DFT results

TlSe-type InGaSe2 by rev-vdW-DF2 -> heat of formation -0.49 eV/atom
Li2Be3Ge [R-3m, rhombohedral] by r²SCAN -> heat of formation 0.01 eV/atom
GeOs2AsS2 [Cm] by r²SCAN -> heat of formation -0.33 eV/atom
CaMgSi [Pnma, orthorhombic] by r²SCAN+rVV10 -> heat of formation -0.51 eV/atom